Computed values

AlGaMgO₄ [No. 74], H interstitial by r²SCAN → H binding energy (one added atom) -3.12 eV, volume change on inserting one H atom 2.9 Å^3, change in total magnetic moment of the cell on adding one H atom 1 Bohr magnetons
WLu₆O₁₂ [No. 148] by r²SCAN → shear modulus 75 GPa, Young's modulus (Y) 196 GPa
Mg15Te4Se11 [P-3m1] by r²SCAN → net magnetic moment μ 0.00 μB per atom
Ti12O23(O2) [Cm], gap: HSE06, wavelength: 589, thickness: 500 by r2SCAN with independent particles and HSE06's gap, where absorption reaches 1 per μm → optical absorption edge taken at α = 1 μm⁻¹ 4.00 eV